{"formula": "clean m-HfO₂(-111)", "case": "surface Hf atom (bonded to 6 O, and to N of the adsorbate; 0.9 Å below the adsorbate-free surface's top heavy atom; one of 3 alike) beside the adsorbed product of the step Hf(NMe2)4 → Hf(NMe2)3* + NMe2*, surface coverage 0.76 nm⁻²", "xc": "HSE06 ΔSCF on r2SCAN+rVV10 geometries", "remark": "its lab check passed, but had no case like this; its calibration, in a metal, may not carry over; the product may have lower forms; less sure for a transition metal in a compound", "binding energy Eb of the hafnium 4f7/2 level with respect to the vacuum level of the surface without adsorbates (calibrated to one measured line) [eV]": 21.52}
{"formula": "α-cristobalite-type SiO₂(101) with a surface NH₂ concentration of 4.9 × 10¹⁸ m⁻²", "case": "Hf atom (in C9H24HfN3; bonded to 3 N, and to 2 N of the surface) of the adsorbed product of the step N-H* + Hf(NEtMe)4 → N-Hf(NEtMe)3* + HNEtMe, surface coverage 0.61 nm⁻²", "xc": "HSE06 ΔSCF on r2SCAN+rVV10 geometries", "remark": "its lab check passed, but had no case like this; one of several forms of this termination; the surface is metastable, as it has a lower form; its calibration, in a metal, may not carry over; the product may have lower forms; less sure for a transition metal in a compound", "binding energy Eb of the hafnium 4f7/2 level with respect to the vacuum level of the surface without adsorbates (calibrated to one measured line) [eV]": 19.62}
{"formula": "Si(100)-(2×1) slab with one NH₂ at the same end of every dimer in a row and one H at the opposite end", "case": "Hf atom (in Cl3Hf; bonded to 3 Cl, and to 2 N of the surface) of the adsorbed product of the step N-H* + HfCl4 → N-HfCl3* + HCl, surface coverage 0.85 nm⁻²", "xc": "HSE06 ΔSCF on r2SCAN+rVV10 geometries", "remark": "its lab check passed, but had no case like this; its calibration, in a metal, may not carry over; the product may have lower forms; less sure, as electrons probably drifted into a level that the hole pulls down; less sure for a transition metal in a compound", "binding energy Eb of the hafnium 4f7/2 level with respect to the vacuum level of the surface without adsorbates (calibrated to one measured line) [eV]": 20.77}
{"formula": "bare InP(110)", "case": "Hf atom (in Cl3Hf; bonded to 3 Cl, and to P of the surface) of the adsorbed product of the step HfCl4 → HfCl3* + Cl*, coverage 0.68 per nm²", "xc": "PBEsol ΔSCF on r2SCAN+rVV10 geometries", "remark": "its lab check passed, but had no case like this; its calibration, in a metal, may not carry over; the product may have lower forms; less sure, as electrons probably drifted into a level that the hole pulls down; less sure for a transition metal in a compound", "binding energy Eb of the hafnium 4f7/2 level with respect to the vacuum level of the surface without adsorbates (calibrated to one measured line) [eV]": 21.71}
{"formula": "Ru(0001)-p(2×2)-O (θ = 1/4, hcp sites)", "case": "Hf atom (bonded to H and 12 C) of intact adsorbed HfCp2Me2, surface coverage 0.99 nm⁻²", "xc": "RPBE ΔSCF on r2SCAN+rVV10 geometries", "remark": "its lab check passed, but had no case like this; its calibration, in a metal, may not carry over; at best metastable, as a reacted form is lower; less sure for a transition metal in a compound", "Hf 4f7/2 binding energy (referenced to the Fermi level, calibrated to one measured line) [eV]": 15.81}
{"formula": "amorphous InGaZnO₄ bearing 6.9 OH groups per square nanometer", "case": "Hf atom (in Cl3Hf; bonded to 3 Cl, and to 2 O of the surface) of the adsorbed product of the step O-H* + HfCl4 → O-HfCl3* + HCl, surface coverage 0.86 nm⁻²", "xc": "PBEsol ΔSCF on r2SCAN+rVV10 geometries", "remark": "its lab check passed, but had no case like this; one small patch, and a learned potential made the glass; the surface is metastable, as it has a lower form; its calibration, in a metal, may not carry over; the product may have lower forms; less sure for a transition metal in a compound", "binding energy Eb of the hafnium 4f7/2 level with respect to the vacuum level of the surface without adsorbates (calibrated to one measured line) [eV]": 21.56}
{"formula": "β-Si₃N₄(0001) surface with 6.0 NH₂ and 6.0 NH groups per nm²", "case": "Hf atom (in AlCl2H5HfN3; bonded to 3 N, and to 4 N of the surface) of the adsorbed product of the step Hf-N-H* + AlCl3 → Hf-N-AlCl2* + HCl (earlier: HfCl4 binds at N-H and loses Cl as HCl, then NH3 replaces the grafted group's Cl with NH2, releasing HCl (three times)), surface coverage 0.67 nm⁻²", "xc": "PBEsol ΔSCF on r2SCAN+rVV10 geometries", "remark": "its lab check passed, but had no case like this; its calibration, in a metal, may not carry over; the product may have lower forms; less sure for a transition metal in a compound", "binding energy Eb of the hafnium 4f7/2 level with respect to the vacuum level of the surface without adsorbates (calibrated to one measured line) [eV]": 19.01}
{"formula": "hydroxyl-terminated α-Al₂O₃(0001) at a bridging OH coverage of 15.3 nm⁻²", "case": "Hf atom (bonded to 4 I, and to 3 O of the surface) of intact adsorbed HfI4, surface coverage 0.73 nm⁻²", "xc": "PBEsol ΔSCF on r2SCAN+rVV10 geometries", "remark": "its lab check passed, but had no case like this; its calibration, in a metal, may not carry over; less sure for a transition metal in a compound", "binding energy Eb of the hafnium 4f7/2 level with respect to the vacuum level of the surface without adsorbates (calibrated to one measured line) [eV]": 20.87}
{"formula": "bare TiN(100)", "case": "Hf atom (in Cl3Hf; bonded to 3 Cl, and to N of the surface) of the adsorbed product of the step HfCl4 → HfCl3* + Cl*, coverage 0.86 per nm²", "xc": "r2SCAN ΔSCF on r2SCAN+rVV10 geometries", "remark": "its lab check passed, but had no case like this; the program warned about the relaxation's electronic state; its calibration, in a metal, may not carry over; the product may have lower forms; less sure for a transition metal in a compound", "Hf 4f7/2 binding energy (referenced to the Fermi level, calibrated to one measured line) [eV]": 15.93}
{"formula": "4H-SiC(0001) surface functionalized with one OH at each top-layer Si site", "case": "Hf atom (bonded to 4 O, and to 3 O of the surface) of intact adsorbed Hf(OMe)4, surface coverage 1.02 nm⁻²", "xc": "PBEsol ΔSCF on r2SCAN+rVV10 geometries", "remark": "its lab check passed, but had no case like this; an idealized termination; its calibration, in a metal, may not carry over; less sure for a transition metal in a compound", "binding energy Eb of the hafnium 4f7/2 level with respect to the vacuum level of the surface without adsorbates (calibrated to one measured line) [eV]": 20.62}
{"formula": "Si0.5Ge0.5(100)-(2×1), with one H on each dimer atom", "case": "Hf atom (in C9H24HfN3; bonded to 3 N, and to Si of the surface) of the adsorbed product of the step Si-H* + Hf(NEtMe)4 → Si-Hf(NEtMe)3* + HNEtMe, coverage 0.82 per nm²", "xc": "HSE06 ΔSCF on r2SCAN+rVV10 geometries", "remark": "its lab check passed, but had no case like this; one random arrangement of the alloy; its calibration, in a metal, may not carry over; the product may have lower forms; less sure for a transition metal in a compound", "binding energy Eb of the hafnium 4f7/2 level with respect to the vacuum level of the surface without adsorbates (calibrated to one measured line) [eV]": 19.96}